Computed values

Compound; Case; Theory; Remark; Energy of the equally strained parent crystal relative to the unstrained bulk monoclinic (P21/c) phase [meV per cation]
polar o-phase (Pca21) Hf₀.₅Zr₀.₅O₂ (011) film with 8 layers of metal ions and vacuum on both sides; polar axis c, Hf and Zr in alternate planes, at -1.5% biaxial strain, bare, faces named by its polarization as cut; one-shot HSE06 on r²SCAN+rVV10 orbitals and geometries; not checked against measurements; 83.9
vacuum-separated HfO₂ (110) slab containing 6 cation planes and constructed from the tetragonal structure (space group P42/nmc); indexed on a 3.6 × 3.6 × 5.2 Å cell, at +3% biaxial strain, bare, held to its symmetry; r²SCAN+rVV10; not checked against measurements; 204.8